Computed values

Crystal  Symmetry  Method  Result
C4H6CdO2S4  C2/c  r²SCAN+rVV10  electron mass (along b) 2.3 m_e; electron mass (along c) 2.7 m_e; electron mass (normal to the bc plane) 16 m_e
Ga6Mg2Ca  Immm  r2SCAN  shear modulus 37.4 GPa; Young's modulus 92.2 GPa; Poisson ratio 0.23; density 4.66 g/cm³; hydrostatic bulk modulus 56.7 GPa; universal anisotropy index 0.46